Calculated properties

Crystal	Space group	System	Theory	Remark	Result	measured
TiSe2 (titanium(IV) selenide)	R-3m	+0.8% (0001) biaxial strain	r2SCAN+D3(BJ)	-	cell length a 3.563 Å; lattice parameter c 18.61 Å; crystallographic density Dx 5.011 g/cm³; average nearest-neighbor distance 2.554 Å; minimum first-shell distance around Se 2.554 Å; longest Se–neighbour distance in the first coordination sphere 2.554 Å	unstrained TiSe2 (hexagonal, P-3m1): density = 5.26 g/cm³
Ta3Ni	Pm-3n	-	r2SCAN meta-GGA	-	crystallographic density Dx 15.38 g/cm³; average nearest-neighbor distance 2.607 Å; cell length a 5.065 Å; average of the 12 shortest interatomic distances from the Ni site 2.831 Å	-
CrInFCl2	P4/mmm	up-up-down magnetic order	HISS	doubtful	theoretical band gap 2.02 eV	-
MnBr2Cl	Ama2	-	DFT-LDA	-	atomic volume 21.7 Å^3/atom	-